Calculated properties

Crystal & Case & Theory & Remark & Result \\
\hline
AlN(10$\bar{1}$0) with coadsorbed NH$_{2}$ and H, one on each first-layer Al and N atom, respectively & N atom (in H7N3Ta; bonded to 2 H and Ta; one of 2 alike) of the adsorbed product of the step N-H* + N-Ta(NH2)4* → (N)2Ta(NH2)3* + NH3 (earlier: TaCl5 binds at N-H and loses Cl as HCl, then NH3 replaces the grafted group's Cl with NH2, releasing HCl (four times)), coverage 1.08 per nm² & HSE06 ΔSCF on r²SCAN+rVV10 geometries & not checked against measurements; one NH2 had gained or lost an atom beforehand, which the equation doesn't show; the product may have lower forms & nitrogen 1s core-electron binding energy shift (ΔCEBE) from N bonded to 3 H in gaseous NH$_{3}$ -3.12 eV \\
α-cristobalite SiO$_{2}$(101) with 4.9 Q³ silanols/nm² & N atom (in C12H29HfN3; bonded to 2 C and Hf; N-C 1.46 Å, N-Hf 2.02 Å; one of 2 alike) of the adsorbed product of the step O-Hf(NEt2)3* + H → O-Hf(NEt2)2(NEtCHMe)* + H2 (earlier: Hf(NEt2)4 binds at O-H and loses NEt2 as HNEt2), coverage 0.61 per nm² & r²SCAN ΔSCF on r²SCAN+rVV10 geometries & not checked against measurements; the product may have lower forms & N 1s CLS referenced to N bonded to 2 C and Hf in free Hf(NEt2)4 molecule 0.09 eV; initial-state part of the N 1s shift (relative to N bonded to 2 C and Hf in gaseous Hf(NEt2)4) 0.62 eV \\
hydroxylated m-HfO$_{2}$($\bar{1}$11) with terminal and bridging OH coverages of 2.3 and 2.3 nm⁻² & N atom (in C6H18HfN3; bonded to 2 C and Hf) of the adsorbed product of the step O-H* + HfCp(NMe2)3 → O-Hf(NMe2)3* + CpH, coverage 0.76 per nm² & r²SCAN ΔSCF on r²SCAN+rVV10 geometries & not checked against measurements; the product may have lower forms & core-level N 1s binding-energy shift relative to N bonded to 2 C and Hf in gaseous HfCp(NMe2)3, a mean over 3 such atoms -0.18 eV; initial-state N 1s chemical shift relative to N bonded to 2 C and Hf in gaseous HfCp(NMe2)3, averaged over 3 such sites 0.59 eV; screening part of the nitrogen 1s chemical shift, ref. N bound to 2 C and Hf in gaseous (C5H5)Hf(NMe2)3, averaged over 3 such atoms -0.77 eV \\
wurtzite GaN & pair made of substitutional Be on the Ga site and substitutional P on the N site, charge +1, atom: N with 1 Be at 1.73 Å, 1 P at 1.89 Å and 2 Ga at 2.04 to 2.05 Å, 1.7 Å from the defect & PBEsol ΔSCF on r²SCAN geometries & such values missed their lab check & N 1s core-level shift (CLS) referenced to the ideal bulk crystal 0.95 eV \\
Al$_{0.25}$Ga$_{0.75}$N grown pseudomorphically on GaN(0001) & N atom (bonded to 1 Al at 1.90 Å and 3 Ga at 1.94 to 1.98 Å; 3.2 Å from the defect's centre; 1.0 Å into the Al0.25Ga0.75N from the interface at the Ga face (0001) of GaN) at an N vacancy (charge +1; 1.0 Å into the Al0.25Ga0.75N from the interface at the Ga face (0001) of GaN) in a stack & PBEsol ΔSCF on HSE06 geometries & atoms' shifts narrowly missed their lab check; one small model of the interface; the alloy is an ordered stand-in & N 1s BE shift vs. the same atom without the defect 0.36 eV; N 1s core-level shift in the initial-state approximation, with respect to the same atom in the absence of the defect 0.45 eV; N 1s ΔBE, final-state part (with defect minus without, same atom) -0.09 eV \\